B2 Mo1 (P6_3/mmc) / LAK / near-Fermi-level density of states (DOS, window half-width ≈ 0.4 eV): 0.269 states/eV per atom
Pt1 V3 Zn8 (P4/mmm) / LDA (remark: not the ground state) / calculated E_gap: 0.0 eV
In8Te3Se3S2 (Pm) / PBE+D3(BJ) / cell volume per atom: 31 Å³ per atom
Ba2 Hf1 O6 Ru1 (P4/mmm), biaxially strained by -0.8% in the (001) plane / SevenNet-0 (machine-learned potential) (remark: not the ground state) / elastic strain energy: 1.627 meV/atom / mean biaxial stress (tension positive): -2.317 GPa
cassiterite (SnO2), biaxially strained by +1% in the (001) plane / HSE06@PBE / calculated E_gap: 2.9 eV; vs measured: unstrained SnO2 (rutile, P42/mnm): band gap = 3.7 eV (0 K)
Co1 Fe1 Se1 Te1, isolated sheet / PET-OMat-S (machine-learned potential) / ΔE_f: -0.2 eV/atom
Cd3ZnSSe3 (Pm), +1.6% biaxial strain in the (001) plane / Stillinger-Weber (force field) / cell volume per atom: 26 Å³ per atom
B1 Ga1 P2 (R3m), biaxially strained by +0.8% in the (0001) plane / PBE / cell length a: 3.574 Å / lattice constant c: 17.69 Å / density ρ: 3.628 g/cm³ / ⟨d_NN⟩: 2.089 Å / shortest center-to-vertex distance in the Ga coordination polyhedron: 2.276 Å / longest Ga–X distance (X = first-shell neighbor): 2.361 Å